Calculated properties

compound; symmetry; case; theory; result
LiSi₂N₃; #36; -; G₀W₀@r2SCAN; theoretical excess of the least direct gap over the band gap by G0W0, before the exciton 0.45 eV
Pa₃O₄N₂Br; #166; -; DFT (PBE); "density 9.35 g/cm³; energy above competing phases -41 meV/atom; cohesive energy 7.31 eV/atom"
Li₂PdO₃; #12; -; r2SCAN meta-GGA; net magnetic moment 0.00 μB per atom
LaScAu; #62; (001) slab; r2SCAN meta-GGA; work function 2.78 eV